Computed values

According to r²SCAN+rVV10, a neutral Pb atom on Si's site in H-covered Si(001)-2×1, strained by +1.5% in its plane (2.44 nm² cell) has an average bond length between Pb in the outermost atomic layer and its host neighbors of 2.66 Å, a mean Pb–host bond length d$_{avg}$ at a site in the second atomic layer of 2.63 Å, a mean host–Pb bond length for substitutional Pb in the third atomic layer between the dimer rows of 2.62 Å, a ⟨d(Pb–host)⟩, layer 3, under a dimer row of 2.59 Å, a mean Pb–host bond length at a layer-4 site between the dimer rows of 2.62 Å and an average Pb bond length to host neighbours, layer 4 (under a dimer row) of 2.57 Å.